Simulation summary

Co substituting for Si at the coincidence interface of Si-terminated CoSi2(111) with N-terminated wurtzite AlN(000-1), one antisite atom per 1.10 nm², matched at 9:13 surface cells, rotated by 13.9°, AlN strained by 0.7% and 0.7% | r2SCAN (remark: this method missed its lab check; an idealized interface, with no sites tried inside the AlN; the conductor would break within itself first) | Rice-Wang change in the work of separation per antisite atom (negative if embrittling) (antisite atom on the CoSi2 fracture surface) -0.18 eV | change in the work of separation per area (antisite atom on the CoSi2 fracture surface) -0.03 J/m²
Si substituting for Co at the coincidence interface of Si-terminated CoSi2(111) with bcc Ta(110), one antisite atom per 1.22 nm², matched at 5:8 surface cells, rotated by 24.7°, Ta strained by 0.5% and -1.5% | RPBE (remark: the same calculation in r2SCAN missed its lab check; an idealized interface, with no sites tried inside the Ta; the conductor would break within itself first) | Rice-Wang change in the work of separation per antisite atom (negative if embrittling) (antisite atom on the CoSi2 fracture surface) -1.19 eV
Mo substituting for Si at the (114)[1-10] symmetric tilt grain boundary in C11b MoSi2, one antisite atom per 0.81 nm² | r2SCAN (remark: not checked against measurements; the fracture surfaces are metastable; the host has moments that may be an artifact) | Rice-Wang change in the work of separation per antisite atom (negative if embrittling) (antisite atom left where the cleavage finds it) 1.23 eV | change in the work of separation per area (antisite atom left where the cleavage finds it) 0.24 J/m² | free-surface segregation energy from a substitutional site in bulk MoSi2 (negative if bound) (antisite atom left where the cleavage finds it) -1.93 eV
Mo substituting for Si at the coincidence interface of tetragonal MoSi2(110) with N-terminated TiN(111), one antisite atom per 0.71 nm², matched at 4:9 surface cells, rotated by 0.1°, TiN strained by 0.9% and 0.6% | RPBE (remark: the same calculation in r2SCAN missed its lab check; an idealized interface, with no sites tried inside the TiN; the fracture surfaces are metastable) | Rice-Wang change in the work of separation per antisite atom (negative if embrittling) (antisite atom on the MoSi2 fracture surface) -0.21 eV